Calculations on ZrCl4 adsorbed on a full inhibitor layer of (dimethylamino)trimethylsilane (bound by SiMe3(NMe2) → SiC5H14N* + ½ H2; 2.0 per nm²) on bare W(110) surface (in-plane cell area 1.48 nm²) with transition-state theory on r²SCAN+rVV10 (remark: not checked against measurements; the inhibitors move aside, over an unknown barrier; with estimated vibrations) yield an Arrhenius parameter Ea of molecular desorption at 250 °C of 1.66 eV, a log10 of the pre-exponential for desorption of the adsorbed molecule without reaction, in s⁻¹, at 250 °C of 17.7, a decadic logarithm of the molecular desorption rate constant in s⁻¹ at 150 °C of -2.2, a decadic logarithm of the molecular desorption rate constant in s⁻¹ at 250 °C of 1.6 and a decadic logarithm of the molecular desorption rate constant in s⁻¹ at 350 °C of 4.2. Calculations on an N atom (in a molecule with no bond to the surface; bonded to 2 C and Si; accepting an H bond from O) of intact adsorbed SiMe3(NEt2) on non-crystalline SiO2 carrying 4.1 OH per nm² of surface (surface concentration Γ = 0.69 nm⁻²) with HSE06 ΔSCF on r²SCAN+rVV10 geometries (remark: its lab check passed, but had no case like this; one small patch, and a learned potential made the glass; the surface is metastable, as it has a lower form; at best metastable, as a reacted form is lower) yield a N 1s core ionization energy (relative to the vacuum level of the surface with no adsorbate, calibrated using one experimental peak) of 404.34 eV.